Computed values

rhombohedral Ti2TaNbN4 in R3m | PET-OMAD-S (machine-learned potential) | VRH shear modulus G: 143.4 GPa | Hill Young's modulus EH: 368.3 GPa | elastic modulus C11: 458.9 GPa | elastic modulus C12: 156.2 GPa | elastic modulus C13: 228.8 GPa | elastic modulus C33: 409.8 GPa
monoclinic CdPTe3 in C2/m | DFT-LDA (remark: doubtful: it includes the strain energy of another functional's geometry) | formation energy from the elements: -0.03 eV atom⁻¹